Computed values

According to DFT-PBE, a sheet of SrGeO2 has a hole mass (harmonic mean over directions) of 1.656 m_e.

At the DFT-r2SCAN level, MgSc2PbO6 (Imm2) shows a hole mass (harmonic mean over directions) of 1.208 m_e.